Computed values

compound; symmetry; system; method; remark; result
diamond cubic Si; Fd-3m; Au on Si's site next to interstitial Li, charge -1, spin 1/2, about C1 symmetry; DFT-HSE06; -; "integrated spin density summed over all Au sites 0.19 electrons; integrated spin density summed over all Li sites 0.02 electrons; integrated spin density summed over all Si sites 0.80 electrons"
tetragonal strontium titanium oxide; No. 140; Au-for-Ti substitution, spin-1/2 center with charge 0 and roughly C1 symmetry; DD-PBE0 on HSE06 geometries; "this charge is never the stable one; some of the distortion may be the host's own"; "integrated spin density summed over all Au sites 0.42 electrons; integrated spin density summed over all O sites 0.50 electrons; integrated spin density summed over all Sr sites -0.01 electrons; integrated spin density summed over all Ti sites 0.09 electrons"
hafnium zirconate (HfZrO₄); No. 7; Au-for-Hf substitution, ferroelectric orthorhombic phase with alternating (001) planes of Hf and Zr, q = -2, S = 1/2, near-C1 symmetry; DFT-HSE06; -; "integrated spin density summed over all Au sites 0.56 electrons; integrated spin density summed over all Hf sites 0.01 electrons; integrated spin density summed over all O sites 0.42 electrons; integrated spin density summed over all Zr sites 0.01 electrons"